Simulation summary

[r²SCAN] ordered Cs0.5Rb0.5Se (space group Pmc2_1), using the CsRbTe2 cell parameters: ε_∞ (isotropic average) = 3.464, polarization-averaged long-wavelength refractive index = 1.861
[r²SCAN+D4] Ba2Lu2O5 (space group P4/mmm), -1.5% biaxial strain in the (001) plane: ε_∞ (isotropic average) = 4.039, polarization-averaged long-wavelength refractive index = 2.010, optical anisotropy Δn (n_e − n_o) = 0.029
[HLE16] trigonal silver fulminate (AgNCO): ε_∞ (isotropic average) = 2.728, polarization-averaged long-wavelength refractive index = 1.652, optical anisotropy Δn (n_e − n_o) = 0.334
[GGA-PBEsol] BaCa2SrTaNbO9 (space group P3m1): ε_∞ (isotropic average) = 3.949, polarization-averaged long-wavelength refractive index = 1.987, optical anisotropy Δn (n_e − n_o) = -0.188
[GGA-PBEsol] Cu4TiTe4 (space group I-42m), +0.75% uniaxial strain along [110] (remark: doubtful): ε_∞ (isotropic average) = 13.67, polarization-averaged long-wavelength refractive index = 3.697
[GGA-PBEsol] MgZnHgO3 (space group P2/m), -1% [001] uniaxial strain (remark: doubtful): ε_∞ (isotropic average) = 6.354, polarization-averaged long-wavelength refractive index = 2.521
[r²SCAN] Y2O3 (space group C2/m): ε_∞ (isotropic average) = 4.111, polarization-averaged long-wavelength refractive index = 2.028 [measured: Y2O3 (Ia-3): electronic permittivity = 3.7 (square of refractive index); Y2O3 (cubic C-type (bixbyite), Ia-3): refractive index = 1.89 (at 1050 nm)]
[r²SCAN] K4GaI5 (space group I4): ε_∞ (isotropic average) = 3.226, polarization-averaged long-wavelength refractive index = 1.796, optical anisotropy Δn (n_e − n_o) = 0.009